Calculated properties

1. W(001)/orthorhombic Hf0.5Zr0.5O2/W(001) stack, Hf atom (bonded to 5 O at 2.10 to 2.23 Å, 1 F at 2.17 Å and 1 W at 3.74 Å; bonded to the added F; 2.6 Å into the orthorhombic Hf0.5Zr0.5O2 from the electrode's outer plane that the polarization points towards) at F on O's site (2.1 Å into the orthorhombic Hf0.5Zr0.5O2 from the electrode's outer plane that the polarization points towards) in a stack: LAK ΔSCF on r2SCAN geometries (remark: atoms' shifts narrowly missed their lab check; one small model of the interface; without the defect, a final state screened by an electron from the metal, up to 1 eV under the poorly screened one; a final state screened by an electron from the metal, up to 1 eV under the poorly screened one; the frozen core made Hf's shifts 21% too large in test molecules) core-level Hf 4f binding-energy shift (relative to the same atom without the defect) 0.12 eV
2. amorphous HfO2/amorphous In3GaZn2O8 heterostructure, Hf atom (bonded to 6 O at 2.02 to 2.47 Å and 1 H at 2.33 Å; bonded to the added H; 4.5 Å into the amorphous HfO2 from the interface) at interstitial H (charge +1; 5.6 Å into the amorphous HfO2 from the interface) in a stack: r2SCAN ΔSCF on HSE06 geometries (remark: atoms' shifts narrowly missed their lab check; one small model of the interface; the frozen core made Hf's shifts 21% too large in test molecules) core-level Hf 4f binding-energy shift (relative to the same atom without the defect) 0.47 eV
3. aluminium nitride (AlN), complex of a zinc dopant on an aluminum site and a hafnium dopant on an aluminum site, charge 0, atom: Hf with 4 N at 2.00 to 2.04 Å, part of the defect: r2SCAN ΔSCF (remark: such values missed their lab check, which had only other elements; the frozen core may make Hf's shifts 10 to 20% too large) core-level Hf 4f binding-energy shift (relative to Hf on Al's site at charge +1) -0.68 eV, initial-state part of the Hf 4f shift (relative to Hf on Al's site at charge +1) -0.67 eV, final-state (screening) part of the Hf 4f shift (relative to Hf on Al's site at charge +1) -0.01 eV
4. amorphous HfO2/monolayer MoS2 stack, Hf atom (bonded to 6 O at 2.07 to 2.21 Å; 2.1 Å from the defect's centre; 5.3 Å into the amorphous HfO2 from the interface) at an O vacancy (charge 0; 5.1 Å into the amorphous HfO2 from the interface) in a stack: PBEsol ΔSCF on HSE06+D3(BJ) geometries (remark: atoms' shifts narrowly missed their lab check; one small model of the interface; the frozen core made Hf's shifts 21% too large in test molecules) core-level Hf 4f binding-energy shift (relative to the mean line inside the amorphous HfO2 without the defect) -0.67 eV, initial-state part of the Hf 4f shift (relative to the mean line inside the amorphous HfO2 without the defect) -0.26 eV, final-state (screening) part of the Hf 4f shift (relative to the mean line inside the amorphous HfO2 without the defect) -0.41 eV
5. HfZrO4 (space group Pc), Ta on Hf's site next to a vacancy of Hf, polar orthorhombic phase, Hf and Zr in alternate (001) planes, charge -1, atom: Hf with 6 O at 2.01 to 2.22 Å, 3.9 Å from the defect: HSE06 ΔSCF on r2SCAN geometries (remark: such values missed their lab check, which had only other elements; the frozen core may make Hf's shifts 10 to 20% too large) core-level Hf 4f binding-energy shift (relative to the perfect crystal) -0.01 eV
6. amorphous HfO2 on amorphous InGaZnO4, Hf atom (bonded to 6 O at 2.00 to 2.37 Å; 2.3 Å from the defect's centre; 3.6 Å into the amorphous HfO2 from the interface) at an O vacancy with added 2 H (charge +4; 5.3 Å into the amorphous HfO2 from the interface) in a stack: r2SCAN ΔSCF on HSE06 geometries (remark: atoms' shifts narrowly missed their lab check; one small model of the interface; includes a wider rearrangement of the stack; the passivant doesn't stay bonded at the defect; the frozen core made Hf's shifts 21% too large in test molecules) core-level Hf 4f binding-energy shift (relative to the mean line inside the amorphous HfO2 without the defect) 0.64 eV
7. interface model of orthorhombic Hf0.5Zr0.5O2(100) on a-SiO2, Hf atom (bonded to 7 O at 1.98 to 2.68 Å and 1 H at 2.04 Å; bonded to the added H; 0.8 Å into the orthorhombic Hf0.5Zr0.5O2 from the interface) at an O vacancy with added H (charge +1; 0.8 Å into the orthorhombic Hf0.5Zr0.5O2 from the interface) in a stack: r2SCAN ΔSCF on HSE06 geometries (remark: atoms' shifts narrowly missed their lab check; one small model of the interface; the alloy is an ordered stand-in; the frozen core made Hf's shifts 21% too large in test molecules) core-level Hf 4f binding-energy shift (relative to the same atom without the defect) 0.42 eV
8. interface model of monoclinic HfO2(001) on a-SiO2, Hf atom (bonded to 6 O at 1.92 to 2.35 Å; 3.4 Å from the defect's centre; 1.2 Å into the monoclinic HfO2 from the interface) at an O vacancy (charge 0; 3.4 Å into the monoclinic HfO2 from the interface) in a stack: HSE06 ΔSCF (remark: atoms' shifts narrowly missed their lab check; one small model of the interface; the frozen core made Hf's shifts 21% too large in test molecules) core-level Hf 4f binding-energy shift (relative to the mean line inside the monoclinic HfO2 without the defect) -0.25 eV
9. amorphous HfO2 on amorphous Al2O3, Hf atom (bonded to 7 O at 1.99 to 2.50 Å; 2.9 Å from the defect's centre; 1.0 Å into the amorphous HfO2 from the interface) at interstitial H (charge +1; 0.6 Å into the amorphous HfO2 from the interface) in a stack: PBEsol ΔSCF on HSE06 geometries (remark: atoms' shifts narrowly missed their lab check; one small model of the interface; includes a wider rearrangement of the stack; the frozen core made Hf's shifts 21% too large in test molecules) core-level Hf 4f binding-energy shift (relative to the same atom without the defect) 0.21 eV, initial-state part of the Hf 4f shift (relative to the same atom without the defect) 0.21 eV, final-state (screening) part of the Hf 4f shift (relative to the same atom without the defect) 0.00 eV
10. monoclinic zirconium(IV) oxide, complex of the oxygen vacancy and a hafnium dopant on a zirconium site, charge +2, on the O site with 3 Zr at 2.05 to 2.16 Å, atom: Hf with 6 O at 2.02 to 2.14 Å, part of the defect: r2SCAN ΔSCF (remark: such values missed their lab check, which had only other elements; the frozen core may make Hf's shifts 10 to 20% too large) core-level Hf 4f binding-energy shift (relative to Hf on Zr's site at charge 0) 0.47 eV, initial-state part of the Hf 4f shift (relative to Hf on Zr's site at charge 0) 0.44 eV, final-state (screening) part of the Hf 4f shift (relative to Hf on Zr's site at charge 0) 0.03 eV